Computed values

formula & symmetry & method & electronic contribution to the dielectric constant \\
\hline
BaZnF4 & Cmc21 & revPBE+D3 & 2.47 \\
monoclinic Ti2Nd2O7 & P21 & r²SCAN & 5.08 \\